formula	case	functional	remark	average majority-spin Hf d-level energy in the conduction band above the valence-band edge [eV]	lower edge of the majority-spin Hf d band in the conduction band relative to the VBM [eV]	upper edge of the majority-spin Hf d band in the conduction band, above the VBM [eV]	filling of the majority-spin hafnium d level in the conduction band [%]	Hf weight of the majority-spin Hf d level in the conduction band [%]
GaAs (F-43m) with Hf on 1.56% of the Ga sites (3.4×10²⁰ cm⁻³)	periodic array of neutral dopants, at the undoped r2SCAN lattice, no spin-orbit coupling	LAK on r2SCAN geometries	not checked against measurements	1.51	1.38	1.61	47	63